compound	space group	system	theory	remark	result	experimental value
SnGe	P6₃mc	uniaxial strain ε = -0.8% along [112̄0]	DFT (PBEsol)	-	calculated band gap 0.00 eV	-
GaIn₃Te₄	I4̄2m	-	DFT (r2SCAN)	-	volume 32.2 Å³/atom	-
TaSbO5	Pm	-	GLLB-SC	-	calculated smallest direct gap 4.280 eV	-
Li2Sn2C3	R3m	-0.8% biaxial strain in the (0001) plane	DFT (r2SCAN)	-	density of states within about 0.2 eV of the Fermi level 0.292 states/eV per atom	-
β-ZrSi	Cmcm	-	SevenNet-l3i5 (machine-learned potential)	-	formation energy -0.94 eV/atom	ZrSi (B27 orthorhombic, Pnma): formation enthalpy -35 kcal/mol
titanium	Fm3̄m	-	CHGNet 0.3.0 (machine-learned potential)	-	bulk modulus 84 GPa	Ti (hcp, P63/mmc): bulk modulus 106 GPa
AlNi₂Ga	Fm3̄m	-	DFT (PBEsol)	-	volume 11.8 Å³/atom	-
Sr2TiNbO6	P4/mmm	+3% biaxial strain in the (001) plane	PET-OMat-S (machine-learned potential)	-	volume 13.6 Å³/atom	-
Fe9Pt2Co	P4/mmm	-	DFT (PBEsol)	-	net magnetic moment 2.25 μB/atom	-
VSrAs₂	I4/mmm	-	optB88-vdW	doubtful	density of states within about 0.2 eV of the Fermi level 0.636 states/eV per atom	-
SrPbTi2O6	P4/mmm	-	DFT (PBEsol)	-	lattice constant a 3.904 Å; lattice constant c 7.815 Å; density 6.782 g/cm³; mean distance to the nearest neighbour 2.109 Å; shortest distance from Pb to its first shell of neighbours 2.761 Å; longest distance from Pb to its first shell of neighbours 2.792 Å	-
Zn₃CdO₄	Cm	biaxially strained by +3.6% in the (001) plane	PET-OMat-S (machine-learned potential)	-	volume 13.8 Å³/atom	-